Computed values

reactant complex of the gas-phase abstraction ScCp2Cl + CH3 → ScCp2 + CH3Cl, 2S+1 = 2 | PBE0-D3(BJ)//ωB97X-D3(BJ) (remark: not checked against measurements) | ΔH_298 with respect to the isolated reactants: -19.5 kJ mol⁻¹
AlH(CH3) adsorbed on Al/Sc-terminated Al3Sc(111) precovered with 2.5 (MeCp) per nm², 2.03 nm² cell | optB88-vdW//rev-vdW-DF2 (remark: the same calculation in rev-vdW-DF2 missed its lab check on clean surfaces; the surface itself rearranges; an adsorbed state may be short-lived; may include a further rebuilding of the surface; the clean surface's cell may differ in width) | ΔE_ads relative to the clean surface (positive = weaker adsorption): 0.15 eV
α-cristobalite SiO2(101) with 4.9 single silanols per nm², reaction Ta-O-H* + ZnEt2 → Ta-O-ZnEt* + C2H6 (next cycle's ligand exchange; following O-H* + TaCl5 → O-TaCl4* + HCl and then O-TaCl4* + H2O → O-TaCl3(OH)* + HCl and then O-TaCl3(OH)* + H2O → O-TaCl2(OH)2* + HCl and then O-TaCl2(OH)2* + H2O → O-TaCl(OH)3* + HCl and then O-TaCl(OH)3* + H2O → O-Ta(OH)4* + HCl; the grafted Ta is bonded to one O and one OH of the surface), 1.63 nm² cell | r2SCAN+rVV10 (remark: not checked against measurements) | E_ads before reaction (negative = bound): -0.79 eV | reaction energy after byproduct desorption, relative to the separated reactants: -1.70 eV | energy change on going from infinitely separated reactants to surface-bound products, before any desorb: -1.88 eV | gaseous product desorption energy: 0.18 eV
clean Si₀.₅Ge₀.₅(001)-(2×1), coherently strained to the Si lattice constant (−2.0%), reaction N (adatom) + Si (top layer) → N (top layer) + Si (adatom) (an adatom's exchange into the top layer), lateral cell area of 2.36 nm² | RPBE//r2SCAN+rVV10 (remark: not checked against measurements; a bare dimer is flat rather than buckled in some state; may be too high, as neighbouring dimers tilt alike at a saddle; one random arrangement of the alloy) | activation barrier relative to an intermediate: 1.06 eV | reverse barrier (largest rise from a minimum to a saddle): 0.64 eV
m-hafnium dioxide, tin-for-hafnium substitution complexed with a tungsten-for-hafnium substitution, minimum-energy configuration at every charge state | HSE06 (remark: not checked against measurements) | ΔV_rel (q = +1, E_F = E_V): -3.8 Å^3 | relaxation volume in charge state +1 with the Fermi level at the conduction band minimum: -3.8 Å^3
β-Si3N4 in P63/m, Mg on Si's site next to Ti on Si's site, net spin 1 μB at charge -1 and 0 μB at charge -2 | HSE06 (remark: such energies were too low in their lab check) | vertical transition energy for radiative electron capture, initial charge state -1: 3.54 eV | vertical photoionization energy for hole emission from charge state -1: 2.23 eV
4H-SiC in P63mc, Sc on Si's site next to a vacancy of C, 4H polytype, charge 0, spin 1/2, on the hexagonal site of C and the quasi-cubic site of Si, about Cs symmetry, nucleus: Si with 3 C at 1.85 to 1.90 Å, 3.23 Å from the atom with the most spin, mean of 2 alike | HSE06 | atomic spin population (Voronoi partitioning): 0.078 electrons | N_s↑ − N_s↓ in the atom's PAW sphere: 0.004 electrons | N_p↑ − N_p↓ in the atom's PAW sphere: 0.021 electrons | integrated d spin density inside the atomic PAW sphere: 0.005 electrons
adsorbate-free β-Ga₂O₃(010), surface O atom (bonded to H and 2 Ga; donating an H bond to O; 0.1 Å below the adsorbate-free surface's top heavy atom; one of 2 alike) beside reacted H2O2 (split into O2 (on Ga) and 2 × H (on O)), surface coverage 0.73 nm⁻² | r2SCAN ΔSCF on r2SCAN+rVV10 geometries (remark: its lab check passed, but had no case like this; the surface is metastable, as it has a lower form; other products may be lower) | O 1s core ionization energy (relative to the vacuum level of the surface with no adsorbate, calibrated using one experimental peak): 537.69 eV | ΔE_B(O 1s) relative to the substrate line: 1.35 eV | initial-state term of ΔE_B(O 1s) relative to the substrate line: 0.62 eV | final-state (screening) contribution to the O 1s binding energy shift from the substrate line: 0.73 eV
the reaction Al(CH3)2Cl2* + Cu* → Al(CH3)Cl2* + Cu(CH3)* on Al/Cu-terminated η2-CuAl(001) (axes b < c < a) | harmonic transition-state theory on rev-vdW-DF2 (remark: this method missed its lab check on barriers; the saddle is only one stage's, and another may be higher; DFT didn't follow the whole path) | log10 of the forward rate coefficient in s⁻¹ per surface site at 200 °C, for unit coverages of the reactants: 4.4 | log10 of the forward rate coefficient in s⁻¹ per surface site at 300 °C, for unit coverages of the reactants: 5.7 | log10 of the forward rate coefficient in s⁻¹ per surface site at 400 °C, for unit coverages of the reactants: 6.6 | log10 of the reverse rate coefficient in s⁻¹ per surface site at 300 °C, for unit coverages of the reacting species: 0.8
aluminium nitride, oxygen-for-nitrogen substitution complexed with a silicon-for-aluminum substitution, charge +1, spin 1/2, about Cs symmetry, nucleus: Si with 3 N at 1.78 Å, part of the defect and with the most spin | r2SCAN on HSE06 geometries (remark: this charge is never the stable one; the isotropic part lacks core polarization) | Fermi-contact hyperfine coupling a for silicon-29: -927 MHz | ²⁹Si anisotropic hyperfine parameter b (with A∥ = a + 2b): -60.1 MHz
monoclinic ZrO2 in P21/c, Nb on Zr's site next to a vacancy of O, charge 0, spin 1/2, on the O site with 4 Zr at a mean 2.21 Å, about C1 symmetry | HSE06 | N↑ − N↓ summed over all Nb atoms: 0.80 electrons | N↑ − N↓ summed over all O atoms: 0.18 electrons | N↑ − N↓ summed over all Zr atoms: 0.02 electrons
a-In-Ga-O (cation ratio In:Ga = 1:1), In atom (with a share of the trapped electrons; neighbours O at 2.11, 2.14, 2.28, 2.29 and 2.47 Å; nearest metal Ga at 2.69 Å; 2.0 Å from the defect) at an O vacancy holding one H (charge -1; as H on metal; the missing O was bonded to 3 In and 1 Ga; nearest metals Ga at 1.7 Å, In at 2.0 Å, In at 2.4 Å, In at 2.7 Å and In at 2.9 Å) | LAK ΔSCF on r2SCAN geometries (remark: not checked against measurements; a learned potential made the glass; the structure isn't a minimum in HSE06; it may ionize in a larger cell; metals trap two of the electrons, and in HSE06 such forms are almost never as stable as charge +1; without the cell's charged background, about 0.2 eV higher per unit of positive charge) | In 3d core-level shift (CLS) from the mean In binding energy in the pristine film: -0.92 eV